Calculated properties

With HSE06 ΔSCF on r2SCAN+rVV10 geometries, we obtain for a surface N atom (bonded to N and 3 Si; 2.5 Å below the adsorbate-free surface's top heavy atom) beside reacted XeF2 (split into Xe (with no bond to the surface) and 2 × F (on Si)) on NH₂/NH-terminated a-Si₃N₄ (4.3 NH₂ nm⁻², 4.3 NH nm⁻²) (adsorbed at an areal density of 0.86/nm²) (remark: its lab check passed, but had no case like this; one small patch, and a learned potential made the glass; the surface is metastable, as it has a lower form; other products may be lower) a N 1s binding energy (referenced to the vacuum level of the adsorbate-free surface, calibrated to one measured line) of 403.77 eV and a N 1s core-level shift with respect to the substrate line of 2.70 eV.

Calculations on cleavage on the (01-12) plane of SiC (P63mc) (4H polytype, a cut that shares one atomic plane's atoms between the two sides, with C outermost on both sides) with r2SCAN+rVV10 on r2SCAN geometries (remark: not checked against measurements; may depend on the slab's thickness) yield a work of cleavage into two relaxed (1×1) surfaces of 7.36 J/m^2.

With r2SCAN-D4//ωB97X-D3(BJ), we obtain for gaseous CoOF2 (name: difluorooxocobalt) (remark: not checked against measurements) a vertical EA of 2.72 eV, an electron affinity E(optimized neutral) − E(optimized anion) of 3.65 eV and a first VDE of the corresponding monoanion of 4.33 eV.

With r2SCAN, we obtain for F on O's site in amorphous In-Ga-Zn oxide (In:Ga:Zn = 2:1:1) (charge +1, as a fluoride ion, with F bonded to In at 2.22 Å, In at 2.30 Å, In at 2.39 Å, Zn at 2.46 Å) (remark: a learned potential made the glass) a wavenumber of the highest harmonic normal mode of the defect in a frozen host of 321 cm-1 and a Bader effective charge of that F of -0.81 e.

Calculations on the second intermediate in the aqueous cleavage of the Al-O bond of Al(OH)2(H2O)-OSi(OH)3 (a cluster model of a silicate of Al) by HCl (3 further explicit waters, etchant at 1 mol/L, its parts already together, a path on which the metal first binds the new group; at this point: with the bond whole and a new group other than water on the metal) with ωB97M-V/SMD//B3LYP-D4 yield an Al(central)–O(leaving) Wiberg index of 0.30, an IAO atomic charge at the Al centre of 1.38 e, a charge of the departing O atom in the intrinsic atomic orbital basis of -0.87 e and a Wiberg bond index (WBI) for the new Al-Cl bond of 0.63.

With RPBE, we obtain for aluminium (Fm3̄m) ((111)[112̄] shear superimposed on a constant hydrostatic tensile stress of 2 GPa, other stress components relaxed, stress and strain relative to the hydrostatic state) (remark: past the first instability in r2SCAN) a τ_true(γ = 17.5%) of 2.61 GPa, a τ_true(γ = 19.8%) of 2.67 GPa, a τ_true(γ = 21%) of 2.65 GPa, a τ_true(γ = 22.8%) of 2.58 GPa and a τ_true(γ = 24.5%) of 2.43 GPa.

With r2SCAN, we obtain for Ti on Al's site in wurtzite AlN (P63mc) (in its lowest form at each charge) (remark: not checked against measurements) a charge-state -1 relaxation volume, Fermi level pinned to the valence band edge of 7.0 Å³, a relaxation volume for q = -1, EF at the CBM of 0.3 Å³, a ∂E^f/∂ε_biax, (001) plane, tensile ε > 0, q = -1, EF = VBM of -313 meV/% and a dE_f/dε (uniaxial stress ∥ [100], tensile ε > 0, q = -1, EF = E_VBM) of -112 meV/%.

Calculations on a cluster of 6 Pt atoms on the clean W termination of WC(0001) (no reaction with the surface) with PBEsol (remark: the same calculation in r2SCAN+rVV10 missed its lab check; a larger cell may hold a lower, longer shape) yield an energy of the heaped or upright form less the flat-lying form of 1.82 eV.

Calculations on the reaction Si-O + H2 → Si-H + H-O of one molecule with one Si-O bond in amorphous-phase HfSiO₄ (one reaction site chosen for a low transition state: 1.62 Å bond, attacked Si 4-fold coordinated by O, leaving O linked to 1 Si and 2 Hf, making angles of 98° and 155° with the bond) with rev-vdW-DF2 on r2SCAN+rVV10 geometries (remark: the same calculation in r2SCAN+rVV10 missed its lab check on reaction energies; a learned potential made the glass; other bonds change too; the search is unsure in glasses with a metal; the attacked bond doesn't fully break) yield a product-state energy with the free molecule plus empty glass as the zero of energy (negative = more stable) of 0.73 eV.

Calculations on the reaction O-[C3H9Si]* + ZrCl4 → O-ZrCl3* + [C3H9Si]Cl at a full inhibitor layer of (dimethylamino)trimethylsilane (bound by SiMe3(NMe2) + H* → SiC3H9* + C2H7N; 2.8 per nm²) on amorphous SiO2 with 4.1 OH per nm² (1.45 nm² cell) with optB88-vdW//r2SCAN+rVV10 (remark: not checked against measurements; one patch of a glass that a learned potential made; the slab has a lower form) yield a transition-state energy relative to the separated reactants of 0.99 eV, a transition-state energy relative to the adsorbed state of 1.68 eV, an energy of the adsorbed products relative to the separated reactants of -0.58 eV and a ΔEr for non-interacting reactants going to non-interacting products of -0.10 eV.

With r2SCAN, we obtain for InGaZnO₄:W (R3m, 11.1% substitution on the Ga site, [W] = 1.4×10²¹ cm⁻³) (crystal with separate Ga and Zn layers, neutral dopants in a periodic supercell, undoped r2SCAN lattice parameters, Cs site symmetry, without SOC) (remark: the same calculation in HSE06 missed its lab check; another form is close in energy, and other methods may prefer it) an EF − EV of 3.117 eV, an increase in the optical absorption threshold energy of 1.369 eV, an optical (conductivity) effective mass of electrons of 0.484 mₑ and a ħω_p of 1.97 eV.

Calculations on an O atom (bonded to 4 In at 2.11 to 2.35 Å) (the lower in coupling of 2 such) in amorphous phase of In-Ga-Zn-O with 10:1:1 cation stoichiometry (undefected host, quenched structure no. 4) with r2SCAN with semicore states (remark: such values missed their lab check; a learned potential made the glass) yield a ¹⁷O NMR quadrupolar coupling parameter C_Q of 2.47 MHz.

Calculations on electron attachment to an isolated BF(OH)₂ molecule with dissociation into neutral BF(OH) and the OH⁻ anion with CCSD(T)//ωB97X-D3(BJ) (remark: not checked against measurements) yield a reaction threshold energy from thermochemistry at 0 K of 4.57 eV.

Calculations on the reaction Mo(NtBu)2(NMe2)2 → Mo(NtBu)2(NMe2)* + NMe2* (Mo(NtBu)2(NMe2)2 = bis(tert-butylimido)bis(dimethylamido)molybdenum) at a full inhibitor layer of aniline (bound by aniline → C6H6N* + ½ H2; 4.5 per nm²) on clean TiN(100) (1.78 nm² of surface per supercell) with rev-vdW-DF2//r2SCAN+rVV10 (remark: not checked against measurements; from a constrained structure, not a true saddle) yield a transition-state energy relative to the separated reactants of 5.17 eV and a transition-state destabilization by the inhibitor (positive if raised), inhibited minus uninhibited surface at their respective best sites of 7.35 eV.

Calculations on Si incorporated on the Ga sublattice neighboring interstitial N (Si_Ga–Nᵢ) in gallium mononitride (charge 0, Cs symmetry, local vibrational mode: the 7th highest of 11, mostly of atoms other than the defect's N and Si, in a phonon gap) with r2SCAN yield a fraction of the mode's kinetic energy on one N atom 1.77 Å from the defect Si atom of 0.29, a KE(N)/KE(mode) for N at 1.79 Å from defect Si (higher ratio of 2 such atoms) of 0.28 and a kinetic energy distribution (KED) fraction for the more weakly contributing of 2 N atoms located 1.79 Å from the defect Si of 0.28.

With r2SCAN with spin–orbit coupling, we obtain for ZrAu3 (Pmmn) (r2SCAN structure, axes a < c < b) a Sharvin conductance per unit area through the (001) plane of 0.372 ×10¹⁵ S/m², a Sharvin conductance per unit area through the (100) plane of 0.424 ×10¹⁵ S/m², a Sharvin conductance per unit area through the (010) plane of 0.631 ×10¹⁵ S/m², a Sharvin conductance per unit area through the (110) plane of 0.503 ×10¹⁵ S/m², a Sharvin conductance per unit area through the (101) plane of 0.431 ×10¹⁵ S/m² and a Sharvin conductance per unit area through the (011) plane of 0.514 ×10¹⁵ S/m².

With PBEsol + defect scattering theory, we obtain for Ni incorporated on the Ru sublattice (Ni_Ru) in ruthenium monosilicide (Pm3̄m) (remark: not checked against measurements) a specific residual resistivity (dilute limit) of 2.71 μΩ cm per at.%.

Calculations on an In atom (bonded to 5 O at 2.08 to 2.24 Å) in amorphous phase of In-Ga-Zn-O with 4:1:1 cation stoichiometry (undefected host, quenched structure no. 1) with LAK on r2SCAN geometries (remark: such values missed their lab check, which had only other elements; a learned potential made the glass) yield a quadrupole coupling constant C_Q of ¹¹⁵In of 279 MHz.

Calculations on the 180° domain wall on (110) in tetragonal BaTiO3 (at -3% biaxial strain across the polar axis) with r2SCAN (remark: not checked against measurements) yield an areal energy density of the domain wall of 52.3 mJ/m², an energy barrier for domain-wall motion by one step, per unit area of 175.6 mJ/m² and a polarization change across the domain wall of 120.5 μC cm⁻².

Calculations on the reaction Si-O + HF → Si-F + H-O of one molecule with one Si-O bond in OSG network (SiCOH) of composition Si₃₂C₁₆O₄₈H₃₂ whose bridging units are 25% CH₂ (at the saddle point for breaking a typical 1.63 Å bond between the Si under attack (4 O neighbors) and the leaving O (2 Si neighbors, bond angle 128°)) with r2SCAN+rVV10 (remark: the glass is a bond-switching model) yield an imaginary frequency ν‡ with the rest of the glass network frozen of 316 cm-1, a Si–O distance (attacked atom to leaving atom) of 1.80 Å, a distance between the attacked Si and the F of the molecule of 1.95 Å, a separation of the migrating hydrogen from the molecule-derived fluorine of 1.30 Å and a d(O_leaving–H_transferred) of 1.09 Å.

Calculations on single V adatom on a free-standing pristine InSe monolayer with r2SCAN+rVV10 (remark: not checked against measurements; the highest hop lies on one face, not in the crossing) yield a ΔE‡ for passage through the sheet from the most stable site of 1.53 eV.

Calculations on the step from Ti(CH₃)Cl₃* + H* to TiCl₃* + CH₄* on the C49-TiSi₂(021) slab terminated by silicon (axes chosen so that b > c > a) with optB88-vdW//rev-vdW-DF2 (remark: the same calculation in rev-vdW-DF2 missed its lab check; a lower minimum lies just before the saddle; DFT didn't follow the whole path) yield a reaction barrier referenced to the separately adsorbed reactants of 0.41 eV.

With rev-vdW-DF2 on r2SCAN+rVV10 geometries, we obtain for single W atom on suspended pristine single-layer 1H-MoS₂, 6% biaxial tension applied (remark: not checked against measurements; assumes that the spin changes freely) an Eb for penetration through the sheet, from the landing site of 2.36 eV.

Calculations on Mo substituting for one Ru atom at a depth of 0.3 Å in Ru(101̄1) with RPBE on rescaled rev-vdW-DF2 geometries (remark: the same calculation in rev-vdW-DF2 missed its lab check on pure metals) yield an E_sub (Mo replacing Ru, solid Mo and Ru as references) of -0.06 eV and a segregation energy relative to the equivalent site 4.4 Å below the surface (negative if this site is favored) of 0.20 eV.

With PBEsol, we obtain for AlB2-type tantalum diboride (remark: not checked against measurements) a resistivity–mean free path product for transport along a, constant-λ approximation of 5.83 ×10⁻¹⁶ Ω m², a ρ₀λ product along c (constant mean free path approximation) of 5.58 ×10⁻¹⁶ Ω m² and a direction-averaged ρ₀λ product (constant mean free path approximation) of 5.74 ×10⁻¹⁶ Ω m².

Calculations on interstitial P in Si2N2O (Cmc21) (in the lowest form on its migration path) with HSE06 (remark: not checked against measurements) yield a lowest principal value of the force dipole tensor at defect charge q = -1, Fermi level at the top of the valence band (positive when it dilates the crystal) of 3.7 eV, a P2 (principal elastic dipole components ordered P1 ≤ P2 ≤ P3, positive = expansive), q = -1, EF = E_VBM of 9.2 eV and a largest eigenvalue of the defect force-dipole tensor at charge -1, with the Fermi level at the valence band edge (positive when the defect expands the lattice) of 20.7 eV.

Calculations on a Hf atom (bonded to 4 I, and to 4 Ir of the surface) of intact adsorbed HfI4 on bare Ir(111) slab (adsorbed at an areal density of 0.98/nm²) with r2SCAN ΔSCF on r2SCAN+rVV10 geometries (remark: not checked against measurements; partly dissociated, with a bond stretched by over 18%; at best metastable, as a reacted form is lower; less sure for a transition metal in a compound) yield a Hf 4f7/2 binding energy shift relative to Hf bonded to 4 I in gas-phase HfI₄, with the work function of the adsorbate-free surface added of -2.24 eV, a Hf 4f7/2 binding-energy shift excluding final-state relaxation, with the pre-adsorption surface work function added (reference: Hf bonded to 4 I in gas-phase HfI₄) of 0.01 eV and a Hf 4f7/2 binding-energy shift due to final-state effects, relative to hafnium bonded to 4 iodine atoms in gaseous HfI₄, after adding the work function of the surface without adsorbates of -2.25 eV.

With B2GP-PLYP-D3(BJ)//ωB97X-D3(BJ), we obtain for the gas-phase dissociative ionization e⁻ + Ni(CO)3(PMe3) → Ni(CO)3 + PMe3⁺ + 2 e⁻ (remark: not checked against measurements) a reaction threshold energy from thermochemistry at 0 K of 9.71 eV.

With LDA on r2SCAN+rVV10 geometries, we obtain for Ca substituting for Al at the 180° domain wall on (101̄0) in wurtzite AlN (IDB* (zigzag) domain wall, total defect charge q = -1, one per 185 Å² of wall area, no bowing or kinks during wall motion) (remark: not checked against measurements; uncorrected for its images' field, which can attract the wall) an energy barrier for the domain wall to step through the defect in the easier direction of 5.564 eV, a harder-direction activation barrier for a domain-wall step across the defect of 5.891 eV, a maximum cumulative energy rise as the domain wall passes the defect, easier direction of 5.954 eV and an overall migration barrier of the domain wall past the defect in the harder direction of 5.954 eV.

Calculations on the recoil ejection of SiH from the surface of Si(100)-(2×1), with one NH2 and one H on each dimer, and every NH2 on the same side of the row (SiH with 3 Si-Si bonds to the surface given a translational kick straight out along the normal, its Si starting 2.28 Å under the highest atom, in a 1.18 nm² cell at 0 K) with r2SCAN (remark: this method missed its lab check on differences between elements' cohesive energies) yield a neutral SiH removal energy at frozen geometry of 7.04 eV.

With rev-vdW-DF2//r2SCAN+rVV10, we obtain for the reaction OH(surface) + HBr(g) → Br(surface) + H2O(g) on hydroxylated β-Ga₂O₃(010) (starting terminal/bridging OH = 5.8/5.8 nm⁻²) with Br substituting for OH at a coverage of 5.8 Br nm⁻² (periodic surface cell, 1.37 nm² in area) (remark: not checked against measurements) a cumulative average reaction energy up to this coverage, starting from zero of -0.44 eV and a mean energy change of the reaction on going from 2.9 nm⁻² to this coverage of -0.24 eV.

With HSE06 on r2SCAN geometries, we obtain for an O atom (bonded to 2 Ga and 1 Zn; 2.92 Å from the defect) at an O vacancy (charge +2; the missing O was bonded to 1 Ga and 2 Zn; nearest metals Ga at 1.8 Å, Zn at 2.6 Å, Zn at 3.0 Å, Zn at 3.3 Å and Zn at 3.5 Å) in amorphous phase of In-Ga-Zn-O with 1:3:6 cation stoichiometry (remark: such values missed their lab check; a learned potential made the glass; includes a lasting rearrangement of the glass) a ¹⁷O NMR quadrupolar coupling parameter C_Q of 4.44 MHz.